At the r2SCAN+rVV10 level, the reaction Mo(CO)6 → Mo(CO)5* + CO* at a full inhibitor layer of 1,3-dimethylimidazol-2-ylidene (bound by IMe → C5H7N2* + ½ H2; 3.4 per nm²) on bare TiN(100) slab (1.78 nm² supercell) (remark: not checked against measurements; a product has no bond to the surface, and might desorb; its electronic state is in doubt) shows a ΔE_rxn (separated reactants → adsorbed products) of -0.80 eV.
At the RPBE//r2SCAN+rVV10 level, the reaction C2H5S* → C2H5* + S* at a full inhibitor layer of diethyl disulfide (bound by Et2S2 → 2 C2H5S*; 2.5 per nm²) on clean Ru(0001) (1.57 nm² supercell) (remark: r2SCAN+rVV10 missed its lab check on layers' densities and losses; the products may lie far above their lowest places) shows a ΔE_rxn (adsorbed products) of 0.16 eV.
According to r2SCAN+rVV10, the reaction Ru(chd)(CO)2* + H2 → RuH(CO)2(chd·H)* (and then RuC8H10O2 leaves to the gas) on a-HfO2 (6.7 OH nm⁻²) bearing Ru(chd)(CO)2* from Ru(chd)(CO)3 → Ru(chd)(CO)2* + CO (1.19 nm² supercell) (remark: not checked against measurements; one patch of a glass that a learned potential made) has a ΔE_rxn (separated reactants → adsorbed products) of -0.30 eV, a ΔE, separated reactants → separated products of 0.78 eV and a product desorption energy of 1.07 eV.
According to optB88-vdW//r2SCAN+rVV10, the reaction Si-H* + MoF6 → Si-MoF5* + HF on (0001)-oriented 4H-SiC whose topmost Si atoms each carry one chemisorbed H (0.98 nm² supercell) (remark: not checked against measurements; on the hexagonally stacked one of this polytype's two terraces) has a ΔE_rxn (separated reactants → adsorbed products) of 1.45 eV, a ΔE, separated reactants → separated products of 1.67 eV and a product desorption energy of 0.22 eV.
According to r2SCAN+rVV10, the reaction Mo(cht)(CO)3 → Mo(cht)(CO)2* + CO* (Mo(cht)(CO)3 = tricarbonyl(cycloheptatriene)molybdenum) at a full inhibitor layer of acetic acid (bound by AcOH → C2H3O* + O* + ½ H2; 3.9 per nm²) on clean Mo(110) (1.54 nm² supercell) (remark: not checked against measurements; a structure isn't fully relaxed) has a ΔE_rxn (separated reactants → adsorbed products) of -0.66 eV.
At the optB88-vdW//r2SCAN+rVV10 level, the reaction Ru(EtCp)2 → C14H17Ru* + H* (by C-H scission; Ru(EtCp)2 = bis(ethylcyclopentadienyl)ruthenium) at a full inhibitor layer of 1,2,4-triazole (bound by triazole → C2H2N3* + ½ H2; 5.4 per nm²) on clean Cu(111) (1.48 nm² supercell) (remark: not checked against measurements; the inhibitors move aside, over an unknown barrier) shows a ΔE_rxn (separated reactants → adsorbed products) of 0.50 eV.
At the r2SCAN+rVV10 level, the reaction [C5H5N]* + Ru(tmm)(CO)3 → [C5H5N]Ru(tmm)(CO)2* + CO (Ru(tmm)(CO)3 = tricarbonyl(trimethylenemethane)ruthenium) at a full inhibitor layer of pyridine (bound by pyridine → pyridine*; 1.9 per nm²), less one molecule per cell, on OH-terminated disordered RuO2 layer on Ru(0001) at 3.8 OH/nm², modelling native ruthenium oxide (1.57 nm² supercell) (remark: not checked against measurements; a product has no bond to the surface, and might desorb; one patch of a glass that a learned potential made; other bonds change too) shows a ΔE_rxn (separated reactants → adsorbed products) of 0.16 eV and a ΔE, separated reactants → separated products of 1.30 eV.
According to rev-vdW-DF2//r2SCAN+rVV10, the reaction Ru(chd)(CO)2* + H2 → RuH(CO)2(chd·H)* (and then RuC8H10O2 leaves to the gas) on β-Si3N4(0001) with 6.0 OH and 6.0 NH per nm², carrying the product of Ru(chd)(CO)3 → Ru(chd)(CO)2* + CO (1.50 nm² supercell) (remark: not checked against measurements; the reference surface relaxed to a lower form; the slab has a lower form) has a ΔE_rxn (separated reactants → adsorbed products) of -0.49 eV, a ΔE, separated reactants → separated products of 0.16 eV and a product desorption energy of 0.65 eV.